Simulation summary

PBEsol predicts that wurtzite AlN with Ca on 16.7% of the cation sites and Si on 16.7% of the cation sites ((0001) film at +2% biaxial strain, one quasi-random Al32Ca8Si8N48 cell) (remark: not checked against measurements) has a clamped static relative permittivity perpendicular to the c axis of 10.28 and an ε33^S (static) of 11.51.

r2SCAN+rVV10 predicts that a freestanding HfO2 membrane with (110) faces and 12 cation layers, derived from the polar oIII polymorph (Pca2_1) (without surface passivation, polar axis along [001]) (remark: not checked against measurements; the k-mesh can miss a band edge) has an ionization energy averaged over both surfaces of 5.85 eV, a mean of the top- and bottom-surface EAs of 1.60 eV and a theoretical Eg (counting any surface states) of 4.25 eV.